RPBE//rev-vdW-DF2 run on CHOH adsorbed on Mo(110) precovered with 5.3 Cl per nm², 1.12 nm² cell (remark: the same calculation in rev-vdW-DF2 missed its lab check on clean surfaces; an adsorbed state may be short-lived) finished: change in adsorption energy from the clean surface (positive if weaker) = 0.43 eV
rev-vdW-DF2 run on H2 on the (111) surface of rhodium precovered with 7.9 hydrogen atoms per nm², supercell area of 1.01 nm² (remark: this method missed its lab check on clean surfaces; it may split as it lands) finished: change in adsorption energy from the clean surface (positive if weaker) = 0.07 eV
r²SCAN+rVV10//rev-vdW-DF2 run on RuCl2(CO) on the (0001) surface of ruthenium precovered with 4.9 iodine atoms per nm², supercell area of 1.02 nm² (remark: the same calculation in rev-vdW-DF2 missed its lab check on clean surfaces; an adsorbed state may be short-lived) finished: change in adsorption energy from the clean surface (positive if weaker) = 0.80 eV